Calculated properties

## O vacancy in a stack of monoclinic HfO₂(001) sandwiched between TaN(001) electrodes, in the m-HfO₂ dielectric, 4.4 Å from the terminating plane of the electrode at interface 1, first shell of 3 Hf, density per area 7.5×10¹³ cm⁻²
DFT-r2SCAN results
remark: one site in one model
nearest Hf-Hf distance spanning the vacancy: 3.42 Å